Computed values

According to PBEsol, Ag substituted on the Cu site at the (211) twin boundary in CuAl2 (θ phase) (solute coverage of 1.36 nm⁻²) (remark: not checked against measurements; may include another fault beside the boundary) has a lowest segregation energy relative to the same kind of site in bulk CuAl2 (negative if bound) of -0.14 eV.